Computed values

A Co_Ni center in monoclinic Al4CuNiRu2 [Cm] (1 in 4) was studied in HSE06, where its density of states within about 0.4 eV of the Fermi level equals 0.246 states/eV per atom.

The (010) surface of BiSO3F [P21/m] (14.2 Å film) was studied in HSE06, where its ionization potential equals 7.10 eV.

rhombohedral Co7RuTa3Ti [R3m] was studied in PBEsol+DMFT, where its largest lasting moment of a d shell in the paramagnet equals 0.294 μB and its largest instantaneous moment of a d shell equals 1.615 μB.

tetragonal Ga2ZrSc2(101) [P4/mbm] (12.3 Å film) was studied in r²SCAN, where its mean distance to the nearest neighbour equals 2.764 Å, its distance between the film's outermost nuclei equals 11.70 Å and its shortest distance between two atoms equals 2.601 Å.

Within r2SCAN+SOC, orthorhombic InZn2La [Pmma] is found to have a density of states within about 0.2 eV of the Fermi level of 0.365 states/eV per atom.

Within r2SCAN+SOC, cubic CuPdYLa(110) [F-43m] (10.0 Å film) (remark: doubtful) is found to have a density of states within about 0.2 eV of the Fermi level of 0.702 states/eV per atom.

orthorhombic CoMn2B2 [Cmmm] was studied in WC (remark: doubtful: it includes the strain energy of another functional's geometry), where its formation energy equals -0.40 eV/atom.

tetragonal Ag3Te2(001) [P-421m] (5.1 Å film) was studied in r2SCAN+SOC, where its work function equals 5.18 eV.

Within mBEEF, orthorhombic BiAsSe(110) [Pnma] (7.0 Å film) (remark: doubtful: it includes the strain energy of another functional's geometry) is found to have a surface energy of 0.26 J/m2.

A neutral Al-on-P antisite in GaAlPAs [P3m1] (36-atom cell) was studied in AK13, where its largest spin moment on one atom equals 0.190 μB.

Within HSE06, tetragonal ZrHf2C3(110) [I4/mmm] (4.6 Å film) is found to have a calculated band gap of 0.00 eV.

An In_Sn center in A15 SnMo3 (1 in 8) was studied in MACE-MPA-0 (machine-learned potential), where its substitution energy equals 0.43 eV.